Simulation summary

r²SCAN gives V₂CoNi₃ (No. 123) (remark: without LO-TO splitting) a highest-frequency Γ mode without LO–TO splitting of 287 1/cm. rVV10 predicts that C₂₄H₁₆S₂ (No. 4) (at 1 GPa) (remark: without LO-TO splitting) has a highest-frequency Γ mode without LO–TO splitting of 3122 1/cm. PET-OMat-S (machine-learned potential) gives TaNi₄Al₃ (No. 123) (remark: without LO-TO splitting) a highest-frequency Γ mode without LO–TO splitting of 328 1/cm. PET-OMat-S (machine-learned potential) gives MgPd₅Sn (No. 123) (remark: without LO-TO splitting) a highest-frequency Γ mode without LO–TO splitting of 242 1/cm. PBEsol predicts that ordered In₀.₂₅Al₀.₇₅N (No. 6) (+2% biaxial strain in the (001) plane) (remark: without LO-TO splitting) has a highest-frequency Γ mode without LO–TO splitting of 744 1/cm. PET-OMat-S (machine-learned potential) gives SrInCuS₂Se (No. 63) (remark: without LO-TO splitting) a highest-frequency Γ mode without LO–TO splitting of 253 1/cm. rVV10 predicts that TiVS₄ (No. 164) (remark: without LO-TO splitting) has a highest-frequency Γ mode without LO–TO splitting of 384 1/cm. PBEsol gives In₃PAsSb (No. 156) (remark: without LO-TO splitting) a highest-frequency Γ mode without LO–TO splitting of 299 1/cm. HSE12 gives BaCuZnGe₂ (No. 119) (remark: without LO-TO splitting) a highest-frequency Γ mode without LO–TO splitting of 196 1/cm. PBEsol predicts that SrLi₂Ag (No. 63) (remark: without LO-TO splitting) has a highest-frequency Γ mode without LO–TO splitting of 317 1/cm. PET-OMat-S (machine-learned potential) gives FeCoGa (No. 156) (remark: without LO-TO splitting) a highest-frequency Γ mode without LO–TO splitting of 274 1/cm. HSE06 gives Sr₄Zn₃Ga (No. 25) (remark: without LO-TO splitting) a highest-frequency Γ mode without LO–TO splitting of 184 1/cm.